DFT results

We ran N12 on TaGeP in P4/nmm and found that its electronic density of states near the Fermi level (within about 0.2 eV) is 0.216 states/eV per atom. When BaCaIrAgN in Imma (under biaxial strain of +0.5% in the (001) plane) is calculated with BEEF-vdW, the electronic density of states near the Fermi level (within about 0.2 eV) is 0.442 states/eV per atom, the E_strain is 0.635 meV atom⁻¹ and the average in-plane stress (tensile positive) is 0.870 GPa. When YZn3Cu2 in Cmmm is calculated with WC, the electronic density of states near the Fermi level (within about 0.2 eV) is 0.486 states/eV per atom. We ran r2SCAN+rVV10 on LiAuSb2 in C2/m and found that its electronic density of states near the Fermi level (within about 0.2 eV) is 0.377 states/eV per atom and its Fermi velocity averaged over the Fermi surface is 7.317 10⁵ m/s. We ran HSE on BaMgIn3 in I-4m2 (+1% biaxial strain in the (001) plane) and found that its electronic density of states near the Fermi level (within about 0.2 eV) is 0.282 states/eV per atom, its E_strain is 1.503 meV atom⁻¹ and its average in-plane stress (tensile positive) is 0.723 GPa. When Ti2MoZn in Fm-3m is calculated with vdW-DF2, the electronic density of states near the Fermi level (within about 0.2 eV) is 1.099 states/eV per atom and the Fermi velocity averaged over the Fermi surface is 2.723 10⁵ m/s. We ran SCAN+rVV10 on ZrZn2 in P-62m (remark: doubtful: the average over energy may be far from the value at the Fermi level itself, and can even change the other way) and found that its electronic density of states near the Fermi level (within about 0.2 eV) is 0.326 states/eV per atom. We ran GGA-PBEsol on Sc3GaO in Pmmm and found that its electronic density of states near the Fermi level (within about 0.2 eV) is 0.541 states/eV per atom, its VRH shear modulus G is 42.25 GPa, its VRH-averaged elastic modulus E is 111.0 GPa, its polarization-averaged intraband plasma energy is 3.358 eV, its product of resistivity and electron mean free path, averaged over directions is 16.59 10⁻¹⁶ Ω m² and its structural energy difference relative to the Pm-3m form is 100.4 meV atom⁻¹. When Cu5Sn in C2 is calculated with HSE, the electronic density of states near the Fermi level (within about 0.2 eV) is 0.216 states/eV per atom. When La3AlO in Pm-3m (+1.12% shear deformation between [110] and [001]) is calculated with r2SCAN+D3(BJ), the electronic density of states near the Fermi level (within about 0.2 eV) is 0.585 states/eV per atom, the E_strain is 0.344 meV atom⁻¹ and the shearing stress is 0.404 GPa. We ran r2SCAN+rVV10 on Sc3Ru2Cu in Cmmm and found that its electronic density of states near the Fermi level (within about 0.2 eV) is 0.401 states/eV per atom. When Au in Fm-3m (-0.75% uniaxial strain along [111]) is calculated with WC, the electronic density of states near the Fermi level (within about 0.2 eV) is 0.278 states/eV per atom, the Fermi velocity averaged over the Fermi surface is 13.76 10⁵ m/s, the polarization-averaged intraband plasma energy is 9.028 eV, the basal-plane Drude plasma energy ħω_p is 9.033 eV, the unscreened plasma frequency along c is 9.020 eV and the product of resistivity and electron mean free path, averaged over directions is 8.424 10⁻¹⁶ Ω m². Experimentally, unstrained Au (Fm-3m) has a plasma energy of 8.7 eV, a plasma energy of 9.03 eV and a plasma energy of 8.9 eV (Drude fit with constant interband permittivity). When TiAuIn in P6_3/mmc is calculated with HSE, the electronic density of states near the Fermi level (within about 0.2 eV) is 0.571 states/eV per atom, the VRH shear modulus G is 47.82 GPa, the VRH-averaged elastic modulus E is 127.5 GPa, the second-order elastic constant C11 is 220.0 GPa, the second-order elastic constant C12 is 122.1 GPa and the second-order elastic constant C13 is 65.01 GPa. We ran AM05 on ordered Hf0.5Ti1.5P in I4mm and found that its electronic density of states near the Fermi level (within about 0.2 eV) is 0.542 states/eV per atom. When VPd7 in I4/mmm (under uniaxial strain of +1% in the [110] direction) is calculated with GGA-PBEsol, the electronic density of states near the Fermi level (within about 0.2 eV) is 1.018 states/eV per atom, the E_strain is 0.938 meV atom⁻¹ and the uniaxial normal stress (compression negative) is 2.175 GPa. We ran GGA-PBEsol on α′-Ag3In (+2.25% shear deformation between [001] and [110]) and found that its electronic density of states near the Fermi level (within about 0.2 eV) is 0.295 states/eV per atom, its Fermi velocity averaged over the Fermi surface is 12.18 10⁵ m/s and its shearing stress is 0.501 GPa. We ran GAM on Hg7Sn in Fm-3m and found that its electronic density of states near the Fermi level (within about 0.2 eV) is 0.430 states/eV per atom, its VRH shear modulus G is 3.22 GPa, its VRH-averaged elastic modulus E is 8.68 GPa, its second-order elastic constant C11 is 13.50 GPa, its second-order elastic constant C12 is 7.35 GPa and its second-order elastic constant C44 is 3.33 GPa. When In2Ga3As3Bi2 in R3m is calculated with optB86b-vdW, the electronic density of states near the Fermi level (within about 0.2 eV) is 0.125 states/eV per atom. When Mn2SiSe4 in Cmmm is calculated with optB86b-vdW, the electronic density of states near the Fermi level (within about 0.2 eV) is 0.252 states/eV per atom and the maximum local spin moment is 4.012 μ_B. We ran r2SCAN+SOC on Ti3VC3N in R3m and found that its electronic density of states near the Fermi level (within about 0.2 eV) is 0.320 states/eV per atom. When MgSrRh4 in F-43m is calculated with TM, the electronic density of states near the Fermi level (within about 0.2 eV) is 1.086 states/eV per atom. When Y3AgAl5 in P-62m is calculated with LDA, the electronic density of states near the Fermi level (within about 0.2 eV) is 0.363 states/eV per atom. When Cu2SnTe3 in Imm2 (under biaxial strain of +0.8% in the (001) plane) is calculated with r²SCAN, the electronic density of states near the Fermi level (within about 0.2 eV) is 0.097 states/eV per atom, the E_strain is 0.724 meV atom⁻¹ and the average in-plane stress (tensile positive) is 0.497 GPa. When SnGe in R-3m (+1% biaxial strain in the (0001) plane) is calculated with GGA-PBEsol, the electronic density of states near the Fermi level (within about 0.2 eV) is 0.185 states/eV per atom, the Fermi velocity averaged over the Fermi surface is 5.139 10⁵ m/s, the E_strain is 1.499 meV atom⁻¹ and the average in-plane stress (tensile positive) is 0.888 GPa. When C49 HfSi2 (under biaxial strain of +0.5% in the (010) plane) is calculated with LDA (VWN), the electronic density of states near the Fermi level (within about 0.2 eV) is 0.258 states/eV per atom. When ordered Ca0.5Sr0.5F in R-3m is calculated with r2SCAN+rVV10, the electronic density of states near the Fermi level (within about 0.2 eV) is 0.425 states/eV per atom and the Fermi velocity averaged over the Fermi surface is 2.311 10⁵ m/s. We ran r2SCAN+SOC on NbMo2C in Cmcm and found that its electronic density of states near the Fermi level (within about 0.2 eV) is 0.571 states/eV per atom. We ran mBEEF on Ta5Fe in P4/mmm (under biaxial strain of +1.2% in the (100) plane) and found that its electronic density of states near the Fermi level (within about 0.2 eV) is 0.908 states/eV per atom, its spin polarization near the Fermi level is 6.75 % and its maximum local spin moment is 1.653 μ_B. When Ta2NbSi2 in P4/mbm is calculated with LDA, the electronic density of states near the Fermi level (within about 0.2 eV) is 0.607 states/eV per atom. We ran r2SCAN-L on PtAg8 in I4/mmm and found that its electronic density of states near the Fermi level (within about 0.2 eV) is 0.259 states/eV per atom. We ran TM on HfPt2 in I4/mmm and found that its electronic density of states near the Fermi level (within about 0.2 eV) is 0.580 states/eV per atom and its Fermi velocity averaged over the Fermi surface is 4.241 10⁵ m/s. When L12 Ni3Fe is calculated with LDA, the electronic density of states near the Fermi level (within about 0.2 eV) is 0.845 states/eV per atom, the Fermi velocity averaged over the Fermi surface is 2.604 10⁵ m/s, the spin polarization near the Fermi level is -62.34 % and the maximum local spin moment is 2.714 μ_B. Experimentally, it has an ordered moment of 2.97 μB (Cu3Au type (L1_2), for Fe, 298 K, neutron diffraction and magnetization).